Crystal	System	Theory	Remark	Local magnetic moment on the Cs atom from Hirshfeld partitioning [Bohr magnetons]	M_tot [Bohr magnetons]
one cesium atom on an unsupported, defect-free monolayer of 1H-MoS2	relaxed adsorption geometry	r²SCAN+rVV10	the spin state depends on the k-mesh	0.00	1
one Cs atom on free-standing graphene with a six-atom hole (one ring) whose 6 rim atoms are replaced by O	at the transition state for passing through	r²SCAN+rVV10	the spin state depends on the k-mesh	0.00	0.64